{"compound": "Pb7S5Se2", "space_group": "R-3m", "method": "PET-OMAD-S (machine-learned potential)", "remark": "without LO-TO splitting", "highest zone-center phonon frequency [cm⁻¹]": 216}
{"compound": "O8 P2 Sr1 V1", "space_group": "C2/m", "method": "PBEsol", "remark": "without LO-TO splitting", "highest zone-center phonon frequency [cm⁻¹]": 1157}
{"compound": "ordered Sn0.375Si0.125Ge0.5", "space_group": "Cm", "system": "under uniaxial strain of -3% in the [001] direction", "method": "PBEsol", "remark": "without LO-TO splitting", "highest zone-center phonon frequency [cm⁻¹]": 332}
{"compound": "Cu4 Pd1 Sb1", "space_group": "F-43m", "system": "strained +1.12% in shear between [001] and [110]", "method": "r2SCAN", "remark": "without LO-TO splitting", "highest zone-center phonon frequency [cm⁻¹]": 326}
{"compound": "Ag1 Ga1 Mg2 S4", "space_group": "I-42m", "method": "PET-OMat-S (machine-learned potential)", "remark": "without LO-TO splitting", "highest zone-center phonon frequency [cm⁻¹]": 338}
{"compound": "Br1 I1 O1 Sr2", "space_group": "C2/m", "method": "r2SCAN", "remark": "without LO-TO splitting", "highest zone-center phonon frequency [cm⁻¹]": 459}
{"compound": "Zn3PdAg", "space_group": "C2/c", "method": "PET-OMat-S (machine-learned potential)", "remark": "without LO-TO splitting", "highest zone-center phonon frequency [cm⁻¹]": 197}
{"compound": "Au1 Cu1 Si2 Sr1", "space_group": "I-4m2", "system": "[001] axis strained by +1.6%, remaining dimensions unchanged", "method": "PET-OMAD-S (machine-learned potential)", "remark": "without LO-TO splitting", "highest zone-center phonon frequency [cm⁻¹]": 342}
{"compound": "CaMnF6", "space_group": "R-3m", "method": "HSE06", "remark": "without LO-TO splitting", "highest zone-center phonon frequency [cm⁻¹]": 650}
{"compound": "Cu2 Ge1 Pd3", "space_group": "Cmmm", "system": "under uniaxial strain of -1% in the [010] direction", "method": "HSE06", "remark": "without LO-TO splitting", "highest zone-center phonon frequency [cm⁻¹]": 213}
{"compound": "Sb2 Sc3", "space_group": "R-3m", "method": "PBEsol", "remark": "without LO-TO splitting", "highest zone-center phonon frequency [cm⁻¹]": 287}
{"compound": "VNb2Mo5", "space_group": "I4/mmm", "method": "PET-OMAD-S (machine-learned potential)", "remark": "without LO-TO splitting", "highest zone-center phonon frequency [cm⁻¹]": 272}
{"compound": "CoZrF6", "space_group": "R-3", "method": "SevenNet-l3i5 (machine-learned potential)", "remark": "doubtful; without LO-TO splitting", "highest zone-center phonon frequency [cm⁻¹]": 647}
{"compound": "Ba3 Cl3 P1", "space_group": "Pm-3m", "method": "PBEsol", "remark": "without LO-TO splitting", "highest zone-center phonon frequency [cm⁻¹]": 164}
{"compound": "Ca1 Cu1 Sb1", "space_group": "P63/mmc", "method": "HSE06", "remark": "without LO-TO splitting", "highest zone-center phonon frequency [cm⁻¹]": 226}
{"compound": "ZnSnSeO6", "space_group": "P312", "method": "LDA", "remark": "without LO-TO splitting", "highest zone-center phonon frequency [cm⁻¹]": 656}